GaVO<sub>4</sub> (gallium vanadate) [Cmmm, no. 65], constrained to the GaTaO<sub>4</sub> lattice
functional: r2SCAN
Debye temperature from elastic constants: 628.7 K

NiSiP<sub>2</sub> [P-4m2, no. 115]
functional: PBEsol
Debye temperature from elastic constants: 447.8 K

AlNbO4 [Cmcm]
functional: r2SCAN
Debye temperature from elastic constants: 505.9 K

Ti<sub>4</sub>Si<sub>3</sub>O [Cmmm, no. 65]
functional: HSE06
Debye temperature from elastic constants: 459.0 K

RuW<sub>3</sub>Ni<sub>2</sub>Cu<sub>2</sub>Al<sub>8</sub> [Fmmm, no. 69]
functional: r2SCAN
Debye temperature from elastic constants: 390.6 K

V<sub>2</sub>Pt<sub>3</sub> [Cmcm, no. 63], constrained to the V<sub>2</sub>Ni<sub>3</sub> lattice
functional: PBEsol
Debye temperature from elastic constants: 526.1 K

LaAgOSe [P4/nmm]
functional: r2SCAN
Debye temperature from elastic constants: 277.8 K

Ca<sub>2</sub>CdO<sub>3</sub> [Immm, no. 71]
functional: HSE06
Debye temperature from elastic constants: 519.2 K

HgMoIr<sub>2</sub> [P4/mmm, no. 123]
functional: PBEsol
Debye temperature from elastic constants: 313.9 K

ordered La<sub>4</sub>PTe<sub>2</sub>Se<sub>0.5</sub>S<sub>0.5</sub> [C2/m, no. 12]
functional: r2SCAN
Debye temperature from elastic constants: 258.5 K

ordered Sc<sub>0.5</sub>Ga<sub>0.25</sub>Al<sub>0.25</sub>N [I-4, no. 82]
functional: PBEsol
Debye temperature from elastic constants: 538.0 K

ThNF [R-3m]
functional: r2SCAN
Debye temperature from elastic constants: 355.6 K

ScP (scandium phosphide) [P6<sub>3</sub>/mmc, no. 194]
functional: PBEsol
Debye temperature from elastic constants: 548.5 K

TaWIrRh<sub>5</sub> [Amm2, no. 38]
functional: r2SCAN
Debye temperature from elastic constants: 437.7 K

Pb<sub>2</sub>Sn<sub>3</sub>O<sub>8</sub> [C2/m, no. 12], constrained to the Ca<sub>2</sub>Sn<sub>3</sub>O<sub>8</sub> lattice
functional: PBEsol
Debye temperature from elastic constants: 243.8 K

BaYSe<sub>2</sub>F [P4/mmm, no. 123]
functional: r2SCAN
Debye temperature from elastic constants: 288.2 K

TiNb2Ga3 [Cmmm]
functional: r2SCAN
Debye temperature from elastic constants: 366.2 K

MgScAlTe<sub>4</sub> [I-4, no. 82]
functional: PBEsol
Debye temperature from elastic constants: 155.2 K

NbPt<sub>2</sub>Ni [I4/mmm, no. 139]
functional: HSE06
Debye temperature from elastic constants: 378.4 K

CoRu<sub>2</sub>Sb [Fm-3m, no. 225]
functional: r2SCAN
Debye temperature from elastic constants: 405.6 K

perovskite magnesium metagermanate [Pnma, no. 62]
functional: PBEsol
Debye temperature from elastic constants: 747.1 K

Pt<sub>3</sub>Ag<sub>2</sub>Cu<sub>2</sub> [C2/m, no. 12]
functional: PBEsol
Debye temperature from elastic constants: 255.4 K

CeAs5 [P21/m]
functional: PET-OMat-S (machine-learned potential)
Debye temperature from elastic constants: 242.6 K

BAlPSb [P-4m2, no. 115]
functional: r2SCAN
Debye temperature from elastic constants: 414.0 K